DFT results

compound & space group & system & theory & remark & result \\
\hline
ZrTi3O8 & C222 & As substituting for O (site 2 of 3), 1 in 24 & PBE & - & substitutional energy 7.08 eV \\
monoclinic Ga$_{3}$InAs$_{3}$Sb(010) surface & Cm & t$_{film}$ = 4.2 Å & PBEsol & - & ionization potential 5.12 eV \\
CuPt-ordered AlGaAs$_{2}$(11$\bar{2}$0) surface & - & t$_{film}$ = 8.0 Å & r2SCAN & - & γ$_{surf}$ 0.78 J/m2 \\
AgIn & C2/m & (100) surface, 9.8 Å film & PBE & - & ⟨d$_{NN}$⟩ 2.964 angstrom; height difference between the highest and lowest nuclei in the film 7.892 angstrom; minimum distance between any two atoms 2.922 angstrom \\
monoclinic ZnSn$_{2}$O$_{3}$(100) surface & C2/m & t$_{film}$ = 4.4 Å & r2SCAN & - & ionization potential 4.75 eV \\
orthorhombic GeSi$_{3}$O$_{8}$(100) surface & Cmmm & t$_{film}$ = 9.1 Å & PBEsol & - & CBM depth below vacuum 4.90 eV \\
SrIr2 & Fd-3m & Ru substituting for Ir, 25% Ru & PBE & - & unit-cell parameter a 7.794 angstrom; average distance from the dopant site to its 6 nearest neighbors 2.734 angstrom; ΔV$_{atom}$/V$_{atom}$ 1.593 % \\
monoclinic WNb(001) surface & P2$_{1}$/m & t$_{film}$ = 21.2 Å & PBE & - & ⟨d$_{NN}$⟩ 2.735 angstrom; height difference between the highest and lowest nuclei in the film 19.59 angstrom; minimum distance between any two atoms 2.602 angstrom \\
orthorhombic Cr$_{2}$LiNaF$_{8}$ & Immm & - & r2SCAN & doubtful: it includes the strain energy of another functional's geometry & formation energy -3.09 eV per atom \\
monoclinic AlIn$_{3}$N$_{4}$ & Pm & neutral N-site vacancy (site 1 of 4), 32-atom supercell, referenced to the pure elements & PBE & - & E$_{f}$ 2.35 eV \\
Ag2Cu2Al & I4mm & neutral Cu vacancy (8-fold site), 25-atom cell & LDA & - & near-Fermi-level density of states (DOS, window half-width ≈ 0.4 eV) 0.271 states/eV per atom \\
monoclinic PbSn$_{2}$Si & P2$_{1}$/m & Sb replacing Pb, on 1 of 8 sublattice sites & r2SCAN & - & unit-cell parameter a 7.859 angstrom; cell parameter along the b axis 4.485 angstrom; unit-cell edge length c 7.849 angstrom; average distance from the dopant site to its 4 nearest neighbors 2.836 angstrom; ΔV$_{atom}$/V$_{atom}$ 0.199 % \\